HSE06 (partly with r2SCAN force constants) + T-matrix and Boltzmann transport gives gallium incorporated on the aluminum sublattice (GaAl) in corundum (aluminum(III) oxide) (defect charge -2, Ga in a relaxed off-site position, scattering by free carriers excluded, 1e20 defects per cm³) (remark: the same calculation in r2SCAN missed its lab check on dopants that give free carriers; the defect's scattering is probably a little low) a mean phonon-defect scattering rate from the force-constant change alone (2 THz) of 1.4 ns⁻¹, a mean phonon-defect scattering rate from the force-constant change alone (3 THz) of 7.0 ns⁻¹, a mean phonon-defect scattering rate from the force-constant change alone (4 THz) of 27 ns⁻¹, a mean phonon-defect scattering rate from the force-constant change alone (6 THz) of 210 ns⁻¹, a mean phonon-defect scattering rate from the force-constant change alone (8 THz) of 210 ns⁻¹ and a mean phonon-defect scattering rate from the force-constant change alone (12 THz) of 250 ns⁻¹. r2SCAN+rVV10//rev-vdW-DF2 gives the elementary step CCHC(C)CHCHCC* + * → CCHCCHCHCC* + C* on Ru(0001) (remark: not checked against measurements) a reaction energy (each species adsorbed separately) of -0.14 eV. ωB97M-V//ωB97X-D3(BJ) gives GaBr2I → GaBr2 + I (gas phase) (remark: not checked against measurements) a bond dissociation energy at 0 K of 2.74 eV. r2SCAN-D4//ωB97X-D3(BJ) gives the gas-phase dissociative electron attachment e⁻ + GeMe(NH2) → GeMe⁻ + NH2 (remark: not checked against measurements) a thermochemical threshold energy at 0 K of 2.69 eV. HSE06-D3(BJ)//r2SCAN+rVV10 predicts that the reaction O-Mg(C5H5)* + H2O → O-Mg(OH)* + CpH (co-reactant's ligand exchange; following O-H* + MgCp2 → O-Mg(C5H5)* + CpH; the grafted Mg is bonded to one O and two OH of the surface) on hydroxylated MgO(111) whose bridging OH density is 13.1 nm⁻² (cell cross-section 0.91 nm² parallel to the surface) (remark: r2SCAN+rVV10 missed its lab check on barriers; a lower path may exist) has an activation barrier (from the adsorbed state) of 1.08 eV, a transition-state energy (relative to the separated reactants) of 0.34 eV, a reverse barrier (from the adsorbed products) of 0.28 eV and an overall barrier (largest rise from any state to a later one, desorption included) of 1.20 eV. PBEsol gives W occupying Si sites at the coincidence-lattice interface of tetragonal WSi2(110) against N-terminated TiN(111) (interface area per antisite atom 0.71 nm², commensurate at 4:9 surface cells, 0.2° twist, TiN strains 1.2% / 0.4%) (remark: the same calculation in r2SCAN missed its lab check; an idealized interface, with no sites tried inside the TiN) a Rice-Wang change in the work of separation per antisite atom (negative if embrittling) (antisite atom on the WSi2 fracture surface) of -0.88 eV. r²SCAN gives a Zn atom (bonded to 4 O; 3.23 Å from the defect) at an O vacancy holding one H (charge -1; as H on metal; the missing O was bonded to 1 Ga and 3 Zn; nearest metals Zn at 2.0 Å, Ga at 2.0 Å, In at 2.1 Å, Zn at 2.8 Å and Ga at 2.9 Å) in amorphous InGaZnO4 cooled from the melt at 3 K/ps (remark: not checked against measurements; a learned potential made the glass; metals trap two of the electrons, and in HSE06 such forms are almost never as stable as charge +1; without the cell's charged background, about 0.2 eV higher per unit of positive charge; with the core hole its sign may differ) an initial-state Zn 1s binding-energy shift (relative to its element's mean in the defect-free film) of -0.29 eV and an initial-state Zn 1s binding-energy shift (relative to the same atom without the defect) of -0.06 eV. PBEsol + defect scattering theory predicts that off-center substitutional Cl at the Mo site in Mo3Al [#223] (remark: not checked against measurements) has a residual resistivity in the dilute limit of 37.6 μΩ cm per at.%.